* CH4* → CH3* + H* on Ru(0001) precovered with 5.9 I/nm², 1.02 nm² cell: r2SCAN+rVV10//rev-vdW-DF2 (remark: the same calculation in rev-vdW-DF2 missed its lab check on clean surfaces' barriers) activation barrier from the adsorbed reactant 0.70 eV, reverse activation barrier from the separately adsorbed products 0.52 eV, energy of the transition state relative to the gas-phase reactant 0.43 eV, energy of the transition state less that on the clean surface, both relative to the gas -0.01 eV
* freestanding (210)-oriented antipolar Pbca Hf0.5Zr0.5O2 thin film with a thickness of 3 cation layers, indexed on a 10.0 × 5.2 × 5.1 Å cell, Hf and Zr in alternate planes, bare: r2SCAN on r2SCAN+rVV10 geometries (remark: not checked against measurements; it may have no barrier to the lower form; only metastable) surface energy (mean of both faces) 1.90 J/m², energy relative to the bulk monoclinic (P21/c) phase 1490.4 meV per cation, magnitude of the difference between its faces' vacuum levels 0.00 eV
* bare (100) face of TiN, reaction Ru(EtCp)2 → C14H17Ru* + H* (by C-H scission, on the surface's metal atoms; Ru(EtCp)2 = bis(ethylcyclopentadienyl)ruthenium) at a full inhibitor layer of hexamethyldisilazane (bound by SiMe3(NHSiMe3) → Si2C6H18N* + ½ H2; 1.7 per nm²), less one molecule per cell,, 1.78 nm² cell: rev-vdW-DF2//r2SCAN+rVV10 (remark: not checked against measurements; its electronic state is in doubt; other bonds change too) reaction energy (from the separated reactants to the adsorbed products) -0.09 eV
* amorphous InGaZnO4 generated with a cooling rate of 3 K/ps, O atom (bonded to 2 In and 2 Zn; 3.55 Å from the defect) at interstitial H (charge -1; as H on metal; nearest metals Zn at 1.8 Å, In at 2.0 Å, Zn at 2.1 Å, Ga at 3.1 Å and Ga at 3.4 Å): LAK on r2SCAN geometries (remark: such values missed their lab check; a learned potential made the glass; usually not the lowest form at this charge; includes a lasting rearrangement of the glass) quadrupole coupling C_Q of ¹⁷O -1.47 MHz
* adsorbed AlCl2F on Al/Ir-terminated IrAl(110): rev-vdW-DF2 (remark: this method missed its lab check on binding energies) harmonic free energy of adsorption at 10 Pa (200 °C) -0.88 eV, harmonic free energy of adsorption at 10 Pa (300 °C) -0.61 eV, harmonic free energy of adsorption at 10 Pa (400 °C) -0.35 eV
* SiOCH model surface of methylated a-SiO2 (2.8 Si-CH3/nm², 1.4 OH/nm²), reaction O-H* + Hf(OiPr)4 → O-Hf(OiPr)3* + iPrOH (Hf(OiPr)4 = tetraisopropoxohafnium), 1.45 nm² cell: HSE06-D3(BJ)//r2SCAN+rVV10 (remark: not checked against measurements; one patch of a glass that a learned potential made; the slab may have a lower form) reaction energy (from the separated reactants to the adsorbed products) -1.85 eV, reaction energy (from the separated reactants to the separated products) -0.95 eV, desorption energy of the gaseous product 0.90 eV
* amorphous phase of In-Ga-Zn-O with 1:2:1 cation stoichiometry, O atom (neighbours Ga at 1.85 Å (which has 4 O), Zn at 1.95 Å (4 O), In at 2.09 Å (4 O); 3.35 Å from the defect) at an O vacancy (charge 0; the missing O was bonded to 1 In, 2 Ga and 1 Zn; nearest metals Ga at 1.6 Å, In at 1.6 Å, Zn at 1.9 Å, Ga at 3.2 Å and Ga at 3.2 Å): LAK ΔSCF on r2SCAN geometries (remark: not checked against measurements; a learned potential made the glass; includes a lasting rearrangement of the glass) core-level O 1s binding-energy shift (relative to its element's mean in the defect-free film) -0.57 eV
* gas-phase EI fragmentation HfCl2Br2 + e⁻ → [HfClBr2]⁺ + Cl + 2e⁻: CCSD(T)//ωB97X-D3(BJ) (remark: not checked against measurements) thermochemical threshold energy at 0 K 12.86 eV
* polar orthorhombic (Pca21) Hf0.5Zr0.5O2 with Ca on 3.12% of the cation sites and compensating vacancies on 1.56% of the O sites, (001) film at -1% biaxial strain, one quasi-random Zr16Hf15CaO63 cell: r2SCAN+rVV10 effective coordination number of Ca 5.9, mean bond length of Ca 2.287 Å, effective coordination number of Hf 6.7, mean bond length of Hf 2.121 Å, effective coordination number of Zr 6.7, mean bond length of Zr 2.135 Å
* 4H-SiC, Ni_i, 4H polytype, charge +2, spin 1, about C3v symmetry, nucleus: Si with 4 C at 1.79 to 1.98 Å and 1 Ni at 2.15 Å, 2.15 Å from the atom with the most spin, mean of 3 alike: PBEsol on HSE06 geometries (remark: the isotropic part lacks core polarization) isotropic ²⁹Si hyperfine coupling a 1.88 MHz, axial ²⁹Si hyperfine coupling b (A∥ = a + 2b) 0.98 MHz
* P-doped amorphous SiO2 (PSG) with eight Si atoms for every P atom (simulation cell Si32P4O74), one NH3 molecule, at one cell's lowest site, centred 2.26 Å from the nearest atom of the undisturbed glass, closest contact N to Si 2.00 Å, at rest: r2SCAN+rVV10 (remark: the glass is a bond-switching model) harmonic wavenumber of the guest with the glass held still (7th highest mode) 780 cm-1, harmonic wavenumber of the guest with the glass held still (8th highest mode) 750 cm-1, harmonic wavenumber of the guest with the glass held still (9th highest mode) 400 cm-1, harmonic wavenumber of the guest with the glass held still (10th highest mode) 270 cm-1, harmonic wavenumber of the guest with the glass held still (11th highest mode) 200 cm-1, harmonic wavenumber of the guest with the glass held still (12th highest mode) 170 cm-1
* gas-phase reaction SnH3(iPr) → SnH4 + propene: PBE0-D3(BJ) (remark: not checked against measurements) activation enthalpy at 298 K (one step) 333.8 kJ/mol, activation entropy at 298 K and 1 bar (one step) 0 J/(mol K)
* amorphous In-Ga-Zn oxide (In:Ga:Zn = 2:1:1), In atom (bonded to 4 O; to 6 O without the defect; 3.35 Å from the defect) at interstitial H (charge -1; as a hydroxyl; nearest metals Zn at 2.5 Å, Zn at 2.6 Å, In at 2.6 Å, In at 2.8 Å and Ga at 2.8 Å): HSE06 on r2SCAN geometries (remark: such values missed their lab check, which had only other elements; a learned potential made the glass; metals trap two of the electrons, and in HSE06 such forms are almost never as stable as charge +1; includes a lasting rearrangement of the glass) quadrupole coupling C_Q of ¹¹⁵In -150 MHz
* Pbca Hf0.5Zr0.5O2 with 12.5% Nb on the cation sublattice and 3.12% of the cation sites left vacant for charge compensation, stress-free, one quasi-random Zr14Hf13Nb4O64 cell: DFT-PBEsol (remark: not checked against measurements) energy relative to the polar Pca21 phase -9.7 meV per formula unit
* Gd-doped rocksalt Al0.67Sc0.33N with 12.5% of the cation sites substituted, stress-free, one quasi-random Al26Sc16Gd6N48 cell: HSE06 on r2SCAN+rVV10 geometries (remark: not checked against measurements; 4f levels left out) highest filled level relative to the wurtzite phase's (aligned at the anions) 1.04 eV, lowest empty level relative to the wurtzite phase's (aligned at the anions) -1.15 eV
* titanium-doped tetragonal-phase ZrO2 (P42/nmc), doping level 12.5% of cation sites, clamped to the polar phase's (111) plane at +2% biaxial strain, in its own lowest orientation, one quasi-random Zr28Ti4O64 cell: DFT (r2SCAN) (remark: not checked against measurements; the tetragonal cell is distorted, and is tetragonal only on average) mean optical permittivity 5.11